Simulation summary

We ran PBE on the (110) surface of Zr5CN4 [I4/mmm] (9.2 Å film) and found that its mean density of states in a window of roughly ±0.2 eV centred on E_F is 0.331 states/eV per atom.